1. Y6ZrO12 [R-3], neutral O vacancy (next to 3 Y and 1 Zr), 38-atom cell, from the pure elements: r2SCAN+D3(BJ) (remark: doubtful: it includes the strain energy of another functional's geometry) E$_{f}$ -0.30 eV
2. BaBe$_{2}$N$_{2}$ [I4/mcm], neutral Be interstitial, 30-atom supercell, referenced to the pure elements: SevenNet-0+D3(BJ) (machine-learned potential) E$_{f}$ 2.17 eV
3. Hf$_{3}$Ta$_{2}$NbC$_{6}$ [P$\bar{1}$], neutral C vacancy (next to 3 Hf, 2 Nb and 1 Ta), 24-atom supercell, referenced to the pure elements: r2SCAN E$_{f}$ 1.38 eV
4. ScInZnSe$_{3}$ [Cmcm], neutral antisite In on the Zn sublattice, 36-atom supercell, referenced to the pure elements: r2SCAN E$_{f}$ 1.70 eV
5. Ta2NbO6 [P42/mnm], neutral Nb vacancy, 36-atom cell, from the pure elements: MS-B86bl (remark: doubtful: it includes the strain energy of another functional's geometry) E$_{f}$ 0.07 eV
6. MgYSc$_{2}$Cu$_{4}$ [R$\bar{3}$m], neutral Sc vacancy, 32-atom supercell, referenced to the pure elements: r2SCAN E$_{f}$ 2.24 eV
7. Ca$_{2}$Ir$_{2}$GeSi [P4mm], neutral Ir vacancy, 24-atom supercell, referenced to the pure elements: r2SCAN+SOC (remark: doubtful: it includes the strain energy of another functional's geometry) E$_{f}$ 1.79 eV
8. ZrWMo$_{2}$S$_{8}$ [P3m1], neutral Mo vacancy (site 1 of 2), 36-atom supercell, referenced to the pure elements: r2SCAN+SOC (remark: doubtful: it includes the strain energy of another functional's geometry) E$_{f}$ 6.04 eV